DFT results

Crystal, Case, Theory, Remark, Theoretical mean energy of the Te p level in the gap (above the valence band edge) [eV], Theoretical bottom of the Te p level in the gap (above the valence band edge) [eV], Theoretical top of the Te p level in the gap (above the valence band edge) [eV], Occupancy of the Te p level in the band gap [%], Share on Te of the Te p level in the gap [%]
tellurium-doped 4H-SiC (P6_3mc) with [Te_Si] = 7.6×10²⁰ cm⁻³ (1.56% of that sublattice), "periodic array of neutral dopants, site beside 4 C (hexagonal), at the undoped r2SCAN lattice, site symmetry 3m, no spin-orbit coupling", DFT-r2SCAN, "not checked against measurements; another form is close in energy, and other methods may prefer it", 1.85, 1.59, 1.94, 100, 33
GaN (P63mc) with Te on 6.25% of the N sites (2.7×10²¹ cm⁻³), "periodic array of neutral dopants, at the undoped r2SCAN lattice, no spin-orbit coupling", TASK on r2SCAN geometries, not checked against measurements; its carriers are neither clearly free nor bound; the valence band edge is ill-defined, 0.67, 0.33, 1.18, 100, 39